With DFT-PBEsol, we obtain for indium gallium aluminum arsenide (In2GaAl2As5) (space group R3m) a formation energy of -0.29 eV/atom.
Calculations on silver copper gallium oxide (AgCuGa2O4) (space group P-6m2) (-3.6% biaxial strain in the (0001) plane) with DFT-PBEsol yield a volume of 10.8 Å³/atom.
Calculations on CaZrO3 (calcium zirconium oxide) (space group R3c) with SevenNet-0+D3(BJ) (machine-learned potential) yield an elastic constant C44 of 68.23 GPa, a Poisson's ratio (Hill average) of 0.301, a longitudinal speed of sound in a polycrystal of 7.281 km/s, a transverse speed of sound in a polycrystal of 3.886 km/s and an elastic Debye temperature of 543.9 K.
Calculations on the Sc-Pd-Ag compound ScPdAg (space group I4mm) (on the lattice of ScAuAg) with DFT-r2SCAN yield a mean distance to the nearest neighbour of 2.840 Å and a mean distance from the Pd site to its 10 nearest neighbours of 2.901 Å.
Calculations on CSiTaTi (space group Pmm2) with DFT-r2SCAN yield a formation energy of -0.33 eV/atom.
With DFT-PBEsol, we obtain for strontium calcium gold antimonide (SrCaAuSb) (space group F-43m) a theoretical smallest direct gap of 0.463 eV.
With DFT (LDA), we obtain for Zr3C2 (space group P-3m1) a density of states within about 0.2 eV of the Fermi level of 0.471 states/eV per atom.
With DFT-r2SCAN, we obtain for Ag2CdSiSe4 (space group I-42m) (remark: without LO-TO splitting) a highest zone-center phonon of 407 cm-1.